Calculated properties

PET-OMat-S (machine-learned potential) run on Bi4Pt4Sc3Y [P-43m] finished: average volume per atom = 23.8 A^3/atom
PBEsol run on (010) Ti2NbHf2C5 surface [Imm2], 4.5-Å-thick slab finished: work function = 3.44 eV
PBEsol run on (110) InSc2N3 surface [I4/mmm], 9.1-Å-thick slab finished: specific surface energy = 1.13 J m⁻²
PBEsol run on Ni3CoSi8 [Cmmm] finished: average DOS within approximately ±0.4 eV of the Fermi level = 0.208 states/eV per atom
PET-OMat-S (machine-learned potential) run on MnIr3Si4 [R3] finished: average volume per atom = 13.5 A^3/atom
RPBE run on (110) NiHfSi surface [F-43m], 10.1-Å-thick slab finished: work function = 3.87 eV
r2SCAN+D3(BJ)-ATM run on (11-20) PtKCsCl3Br3 surface [R3m], 7.5-Å-thick slab finished: electron affinity = 4.77 eV
PBEsol run on La2Zn6Pb3Si [P-6m2] finished: average DOS within approximately ±0.4 eV of the Fermi level = 0.484 states/eV per atom